We ran HSE06 on a random alloy of ZrTe1.5Se1.5 in P21/m and found that its Ec(k ≈ (0.5, 0, −0.4)) − E_VBM is 0.33 eV, its Ec(k ≈ (0.49, 0.31, −0.32)) − E_VBM is 0.38 eV, its energy gap to the conduction band edge at the zone-boundary point k = (0.5, 0.5, 0) is 0.50 eV, its energy gap to the conduction band edge at the zone-boundary point k = (0, 0, 0.5) is 0.66 eV and its Ec(k ≈ (0.11, 0, −0.3)) − E_VBM is 0.74 eV.

We ran r²SCAN on the F_{O}–Zr_{Hf} complex in orthorhombic hafnia in Pca21 and found that its lowest total energy found for defects 3.26 Å apart minus that of the nearest pair in the +1 charge state is 0.01 eV, its lowest total energy found for defects 3.52 Å apart minus that of the nearest pair in the +1 charge state is 0.00 eV, its lowest total energy found for defects 4.02 Å apart minus that of the nearest pair in the +1 charge state is -0.01 eV, its lowest total energy found for defects 4.34 Å apart minus that of the nearest pair in the +1 charge state is -0.01 eV, its lowest total energy found for defects 4.46 Å apart minus that of the nearest pair in the +1 charge state is 0.00 eV and its lowest total energy found for defects 4.75 Å apart minus that of the nearest pair in the +1 charge state is -0.01 eV.